DFT results

| compound | symmetry | functional | density [g/cm³] | mean distance to the nearest neighbour [Å] | lattice constant a [Å] | mean distance from the C site to its 4 nearest neighbours [Å] |
|---|---|---|---|---|---|---|
| GeCO₄ | F4̄3m | PBE | 2.698 | 1.435 | 7.153 | 1.378 |